Calculated properties

| Compound | Space group | Functional | Remark | Enthalpy of formation [eV per atom] |
|---|---|---|---|---|
| CrReNi8 | P4/m, tetragonal | DFT (r2SCAN) | - | 0.0 |
| Hf2Ti2C | P-3m1, trigonal | hybrid DFT (HSE06) | - | -0.3 |
| AgAlGeSe3S | P1 | WC | - | -0.5 |
| CsHS3 | P21 | DFT (PBEsol) | - | -0.5 |
| W2IrRh | Cmmm, orthorhombic | BEEF-vdW | doubtful: it includes the strain energy of another functional's geometry | -0.2 |
| Al4N3P | Pm, monoclinic | TPSS | - | -1.0 |
| ordered Pb2ZnSe2.5Te0.5 | P-3m1, trigonal | r2SCAN+SOC | - | -0.5 |
| Ru2Ni | P-62m, hexagonal | DFT-LDA | - | 0.1 |
| MgCdZn2Se4 | Amm2 | MACE-MPA-0 (machine-learned potential) | - | -0.8 |
| VMoSe3Te | P3m1, trigonal | r2SCAN+rVV10 | - | -0.7 |
| BeCuAgGeS4 | I-4 | DFT (PBEsol) | - | -0.5 |
| Sn2Ge4SeTe5 | P3m1, trigonal | PET-MAD-S 1.6 (machine-learned potential) | - | -0.1 |
| TaMoSi2 | Pmm2, orthorhombic | DFT-LDA | - | -0.3 |
| ZrRh2Cu | Fm-3m, cubic | r2SCAN+D3(BJ) | - | -0.6 |
| Ba2Cd2Au4ZnCu | C222, orthorhombic | PET-MAD-S 1.6 (machine-learned potential) | - | -0.5 |
| Sn2PbSiO8 | Cmmm | DFT (r2SCAN) | - | -1.8 |
| MgHg4SeTe4 | R3m | rSCAN | doubtful: it includes the strain energy of another functional's geometry | -0.4 |
| CaCuAgSi2 | I-4m2 | DFT (r2SCAN) | - | -0.3 |
| ordered GaP0.4As0.4Sb0.2 | Imm2, orthorhombic | DFT-LDA | - | -0.3 |
| Ag2AsGaO4 | P-3m1, trigonal | RPA@r2SCAN | - | -0.9 |
| Sr2AgAuO4 | C2/m, monoclinic | OFR2 | - | -1.6 |
| Cd3PbSTe3 | P3m1 | PBEsol+SOC | doubtful: it includes the strain energy of another functional's geometry | -0.3 |
| Y2Ir2In | Immm, orthorhombic | SCAN | doubtful: it includes the strain energy of another functional's geometry | -0.9 |
| LiLaTe2 | R-3m | SCAN+rVV10 | - | -1.5 |